Computed values

pseudomorphic osmium on a bare TiC (100) surface (3 ML) was studied in r2SCAN+rVV10, where its work function equals 4.93 eV, its shortest distance from the first layer to substrate C equals 1.98 Å, its Bader charge per atom of the first layer equals -0.13 e, its magnitude of the top layer's Hirshfeld spin moment per atom equals 1.00 μB and its top layer's d-band centre relative to the Fermi level equals -1.39 eV.
the (110) facet of RhAl, Al/Rh-terminated, with adsorbed OH (lateral cell area: 1.01 nm²) was studied in rev-vdW-DF2, where its work function (1.0 per nm²) equals 4.54 eV, its mean Bader charge per adsorbate (1.0 per nm²) equals -0.85 e, its work function (4.0 per nm²) equals 3.39 eV and its mean Bader charge per adsorbate (4.0 per nm²) equals -0.86 e.
Within rev-vdW-DF2, adsorbed CH on the (211) surface of iridium (lateral cell area: 1.09 nm²) is found to have a work function (12.8 per nm²) of 3.68 eV, a mean Bader charge per adsorbate (12.8 per nm²) of -0.31 e, a work function (14.6 per nm²) of 3.63 eV, a mean Bader charge per adsorbate (14.6 per nm²) of -0.31 e, a work function (16.4 per nm²) of 3.18 eV and a mean Bader charge per adsorbate (16.4 per nm²) of -0.29 e.
Within RPBE on rescaled r2SCAN geometries, a free-standing 1.84 nm thick (111) film of CoSi2 (Fm-3m) (18 atomic layers, both faces Si-terminated and cut 0.77 Å above the next Co layer) (remark: this method missed its lab check on elements' work functions) is found to have a work function of 5.00 eV.
Within PBEsol, a substrate-free layer, 1.19 nm thick, parallel to the (0001) plane of Co (P63/mmc, hexagonal) (6-layer slab) (remark: this method missed its lab check on elements' work functions) is found to have a work function of 5.13 eV.
Within rev-vdW-DF2, SiCl/Mo5Si3(110) adlayer system with Si termination (lateral cell area: 1.01 nm²) (remark: at best metastable in rev-vdW-DF2) is found to have a work function (9.9 per nm²) of 5.40 eV and a mean Bader charge per adsorbate (9.9 per nm²) of -0.03 e.
Within rev-vdW-DF2, an overlayer of CHC on the TiSi2(131) slab terminated by both Si and Ti atoms (Strukturbericht C54, bulk axes a < b < c) (lateral cell area: 1.11 nm²) is found to have a work function (0.9 per nm²) of 4.44 eV, a mean Bader charge per adsorbate (0.9 per nm²) of -2.16 e, a work function (1.8 per nm²) of 4.48 eV, a mean Bader charge per adsorbate (1.8 per nm²) of -2.05 e, a work function (2.7 per nm²) of 4.53 eV and a mean Bader charge per adsorbate (2.7 per nm²) of -2.21 e.
an adlayer of atomic Sc on Sc/Si-terminated ScSi(010) (axes c < a < b) (lateral cell area: 1.16 nm²) was studied in rev-vdW-DF2 (remark: lies above a mixture of thinner and denser layers in rev-vdW-DF2; the program warned about an electronic state), where its work function (5.2 per nm²) equals 2.99 eV, its mean Bader charge per adsorbate (5.2 per nm²) equals 0.29 e, its work function (7.7 per nm²) equals 3.14 eV and its mean Bader charge per adsorbate (7.7 per nm²) equals 0.27 e.
an adlayer of Cp on Si-terminated tetragonal MoSi2(112) (lateral cell area: 1.65 nm²) was studied in rev-vdW-DF2 (remark: the surface itself rearranges), where its work function (5.4 per nm²) equals 4.24 eV and its mean Bader charge per adsorbate (5.4 per nm²) equals -0.62 e.
Within rev-vdW-DF2, an adlayer of dmap on Ni/Si-terminated NiSi(111) (1.54 nm² cell, dmap: 1-dimethylamino-2-propoxide) (remark: a forced packing, past saturation) is found to have a work function (4.5 per nm²) of 3.42 eV and a mean Bader charge per adsorbate (4.5 per nm²) of -0.81 e.
cyclopentadienyl adsorbates on ruthenium (0001) (lateral cell area: 1.59 nm²) was studied in rev-vdW-DF2 (remark: lies above a mixture of thinner and denser layers in rev-vdW-DF2), where its work function (3.8 per nm²) equals 3.79 eV and its mean Bader charge per adsorbate (3.8 per nm²) equals -0.43 e.
Within RPBE on rescaled r2SCAN geometries, a free-standing 0.63 nm diameter [110] nanowire of Rh (Fm-3m) (6 atoms per repeat) (remark: this method missed its lab check on elements' work functions) is found to have a work function of 4.49 eV.
Within RPBE//r2SCAN+rVV10, initially bare Mo(110), after adsorbing 7.2 Cl per nm² (0.84 nm² cell) (remark: r2SCAN+rVV10 missed its lab check on level shifts) is found to have a work function of 4.37 eV and a change in work function from the unmodified surface of -0.02 eV.
a fully strained (unrelaxed in-plane) epitaxial Fe layer on Cu(100) (1 monolayer) was studied in r2SCAN+rVV10, where its work function equals 4.66 eV, its shortest distance from the first layer to substrate Cu equals 2.56 Å, its Bader charge per atom of the first layer equals 0.14 e, its magnitude of the top layer's Hirshfeld spin moment per atom equals 2.98 μB and its top layer's d-band centre relative to the Fermi level equals -1.26 eV.
pseudomorphic Au on Ru(0001) (2 monolayers) was studied in r2SCAN+rVV10, where its work function equals 5.36 eV, its shortest distance from the first layer to substrate Ru equals 2.89 Å, its Bader charge per atom of the first layer equals -0.09 e, its magnitude of the top layer's Hirshfeld spin moment per atom equals 0.00 μB and its top layer's d-band centre relative to the Fermi level equals -3.97 eV.
Within rev-vdW-DF2, an adlayer of atomic Ti on Al-terminated Al3Ti(110) (1.4 nm² cell) is found to have a work function (0.7 per nm²) of 4.09 eV and a mean Bader charge per adsorbate (0.7 per nm²) of 0.53 e.